acetic acid adsorbed on fluorinated wurtzite ZnO(0001), with 5.6 bridging F per nm², 0.92 intact molecules per nm² / r²SCAN+rVV10 (remark: the slab has an unscreened polarization field; at best metastable, as a reacted form is lower in r2SCAN+rVV10) / shortest interfacial O-Zn bond, adsorbate O to substrate Zn 2.27 Å / O-H(ads)···F hydrogen bond length (shortest, H···F) 1.49 Å / largest adsorption-induced change in C-O bond length -0.063 Å / largest adsorption-induced change in O-H bond length 0.055 Å / largest Δd(C-C) on adsorption -0.012 Å
acetylacetone (enol) adsorbed on bare zinc-blende ZnS(110), coverage 0.82 per nm², intact / r²SCAN+rVV10 / shortest interfacial O-Zn bond, adsorbate O to substrate Zn 2.13 Å / largest adsorption-induced change in O-H bond length -0.020 Å / largest adsorption-induced change in C-O bond length 0.015 Å / largest Δd(C-C) on adsorption -0.011 Å